First-principles data

HSE06 hybrid DFT predicts that a vacancy–nitrogen defect pair (Vac<sub>O</sub>–N<sub>O</sub>) in monoclinic ZrO<sub>2</sub> (charge 0, spin 1/2, on the O site with 4 Zr at a mean 2.21 Å and the O site with 3 Zr at a mean 2.09 Å, about C1 symmetry, nucleus: Zr with 6 O at 2.08 to 2.28 Å and 1 N at 2.21 Å, 6.23 Å from the atom with the most spin) (remark: not checked against measurements) has a ⁹¹Zr nuclear quadrupole coupling constant (NQCC) of -29.0 MHz and an asymmetry parameter η of 0.25.